Computed values

Task: estimate the PBEsol result for polar orthorhombic (Pca21) Hf0.5Zr0.5O2 with Mg on 3.12% of the cation sites, compensating vacancies on 1.56% of the O sites and uncompensated vacancies on 1.56% of the O sites (stress-free, one quasi-random Zr16Hf15MgO62 cell, single domain, axis 1 the long one and 3 along the polarization as counted from fluorite) (remark: not checked against measurements).
Answer: 33 component of the piezoelectric stress tensor e -1.14 C m⁻², 31 component of the piezoelectric stress tensor e -0.91 C m⁻², 32 component of the piezoelectric stress tensor e -1.26 C m⁻², 15 component of the piezoelectric stress tensor e -0.03 C m⁻² and 24 component of the piezoelectric stress tensor e 0.94 C m⁻²

Q: What does LDA give for V- and N-doped o-ZrO2 (Pca2₁), V on 3.12% of cation sites and N on 1.56% of anion sites (σ = 0, Zr31VO63N SQS (one configuration), monodomain, direction 1 = longest axis, direction 3 = +P defined from the fluorite structure) (remark: not checked against measurements; functionals disagree widely)?
A: The 33 component of the piezoelectric stress tensor e is -2.40 C m⁻².